Calculated properties

Q: What does HSE give for orthorhombic La$_2$Y$_4$Au$_4$ZnAgIn$_6$ (Imm2)?
A: The volume per atom is 23.8 Å³/atom.

Q: What does LDA give for trigonal NbMo$_2$Se$_2$Te$_4$ (P3m1)?
A: The volume per atom is 23.5 Å³/atom.

Task: estimate the GGA-PBEsol result for Sc6O (P-31m).
Answer: volume per atom 20.2 Å³/atom

Task: estimate the r²SCAN result for tetragonal Ti-V-In compound Ti$_4$VIn$_3$ (I4/mmm) (+2% [100] uniaxial strain).
Answer: volume per atom 18.0 Å³/atom